Calculations on a dilute Zr dopant in HfTiC in C2/m, #12 with r²SCAN yield a Zr solution enthalpy of -0.01 eV, a Zr dissolution enthalpy under solute-saturated conditions of 0.01 eV and a ΔV_rel(Zr) of 4.2 Å3.